First-principles data

## HfPo [P6₃/mmc], (101̄0) slab, 12.8 Å film
DFT-r2SCAN results
density of states within about 0.2 eV of the Fermi level: 0.245 states/eV per atom

## PdAuIn4 [P4/mmm]
HISS results
density of states within about 0.2 eV of the Fermi level: 0.284 states/eV per atom

## Zr6CuTe2 [P-62m], (10-10) surface, 19.7 Å film
DFT-r2SCAN results
density of states within about 0.2 eV of the Fermi level: 0.929 states/eV per atom

## SrPt₂In₃ [Cmcm], (110) slab, 6.7 Å film
DFT-r2SCAN results
remark: doubtful
density of states within about 0.2 eV of the Fermi level: 0.466 states/eV per atom

## MnPdTe₄ [C2/m], (010) slab, 6.0 Å film
DFT-PBEsol results
density of states within about 0.2 eV of the Fermi level: 0.585 states/eV per atom
spin polarisation near the Fermi level: -1.71 %
largest spin moment on one atom: 3.832 μB

## Ti3Ru2Cu [P4/mmm]
vdW-DF3-opt2 results
density of states within about 0.2 eV of the Fermi level: 0.721 states/eV per atom

## TiNi₄Cu₃ [I4/mmm], (100) slab, 9.1 Å film
MS1 results
density of states within about 0.2 eV of the Fermi level: 0.645 states/eV per atom

## ThIrSi₃ [I4mm]
DFT-HSE06 results
density of states within about 0.2 eV of the Fermi level: 0.291 states/eV per atom

## SrPtIn₄ [Cmcm], (110) slab, 8.8 Å film
DFT-r2SCAN results
remark: doubtful
density of states within about 0.2 eV of the Fermi level: 0.509 states/eV per atom

## Mo₂Sb₃ [C2/m], (100) slab, 11.8 Å film
DFT-r2SCAN results
density of states within about 0.2 eV of the Fermi level: 0.447 states/eV per atom

## Ti₄CoZn₃ [P4/mmm], (110) slab, 10.7 Å film
DFT-r2SCAN results
density of states within about 0.2 eV of the Fermi level: 0.606 states/eV per atom
spin polarisation near the Fermi level: 26.31 %
largest spin moment on one atom: 1.584 μB

## TiSi [Cmmm], (010) slab, 12.4 Å film
DFT-PBEsol results
density of states within about 0.2 eV of the Fermi level: 0.701 states/eV per atom